Within vdW-DF-C09, LaYPtPd in F4̄3m (remark: doubtful: it includes the strain energy of another functional's geometry) is found to have a heat of formation of -0.93 eV atom⁻¹.

La₃AlC in Pm3̄m was studied in DFT-HSE06, where its heat of formation equals -0.27 eV atom⁻¹.

ordered Sc₀.₂₅Ga₀.₂₅Al₀.₅N in P4̄2m was studied in WC (remark: doubtful: it includes the strain energy of another functional's geometry), where its heat of formation equals -1.20 eV atom⁻¹.

Ba2BiSbO6 in C2/m was studied in DFT-PBEsol, where its heat of formation equals -2.11 eV atom⁻¹.

ZrSn₃S₃Se₅ in P3m1 was studied in rev-vdW-DF2 (remark: doubtful: it includes the strain energy of another functional's geometry), where its heat of formation equals -0.63 eV atom⁻¹.

Ba2MgInAu4Zn4 in C2/m was studied in PET-OMat-S (machine-learned potential), where its heat of formation equals -0.48 eV atom⁻¹.

NiPSe in Pmn2₁ was studied in DFT-HSE06, where its heat of formation equals -0.30 eV atom⁻¹.

Mg₃WP₃ in Cmcm was studied in r2SCAN+rVV10 (remark: doubtful: it includes the strain energy of another functional's geometry), where its heat of formation equals -0.18 eV atom⁻¹.

Cs3YNb2O8 in P-3m1 was studied in SevenNet-l3i5 (machine-learned potential), where its heat of formation equals -2.56 eV atom⁻¹.

Within DFT-HSE06, Sc₂NbVO₇ in Cm is found to have a heat of formation of -3.20 eV atom⁻¹.

Within vdW-DF3-opt1, MgScRu in P6̄2m is found to have a heat of formation of -0.23 eV atom⁻¹.

Within rVV10, SrLa₂Al₂ in Cmmm (remark: doubtful: it includes the strain energy of another functional's geometry) is found to have a heat of formation of -0.23 eV atom⁻¹.

Within DFT-r2SCAN, NaRbZnS₂ in P3m1 is found to have a heat of formation of -1.03 eV atom⁻¹.

Ru₂PtAg in Pmmm was studied in DFT-HSE06 (remark: doubtful: it includes the strain energy of another functional's geometry), where its heat of formation equals 0.47 eV atom⁻¹.

Within DFT-HSE06, BaAlSiF in P4/nmm is found to have a heat of formation of -1.73 eV atom⁻¹.

Within DFT-PBEsol, Ca3GeO in Imma is found to have a heat of formation of -1.63 eV atom⁻¹.

Within DFT-PBEsol, MoCuAl in Imma is found to have a heat of formation of -0.17 eV atom⁻¹.

Within DFT-HSE06, YAu₅ in P4/mmm is found to have a heat of formation of -0.40 eV atom⁻¹.

Within DFT-PBEsol, ordered Cd₀.₂Mg₀.₆Zn₀.₂S₀.₄Te₀.₆ in Cm is found to have a heat of formation of -0.78 eV atom⁻¹.

ordered Ba₀.₅Ca₀.₅NiRuGe₂ in C222 was studied in MACE-MPA-0 (machine-learned potential), where its heat of formation equals -0.46 eV atom⁻¹.

Within DFT-r2SCAN, Ga₄SnAs₂Se in I4̄2m is found to have a heat of formation of -0.35 eV atom⁻¹.

Within DFT-HSE06, Pb₄HgSe₃Te₂ in R3m is found to have a heat of formation of -0.43 eV atom⁻¹.

Within rSCAN, KNa₂As in Fm3̄m is found to have a heat of formation of -0.49 eV atom⁻¹.

Al3Sc2Au2Zn in P-4m2 was studied in optB86b-vdW (remark: doubtful: it includes the strain energy of another functional's geometry), where its heat of formation equals -0.51 eV atom⁻¹.